Computed values

Mn5Al in Cmmm, (100) surface, 7.8 Å film by PBEsol+DMFT → largest lasting moment of a d shell in the paramagnet 3.545 μB, largest instantaneous moment of a d shell 3.697 μB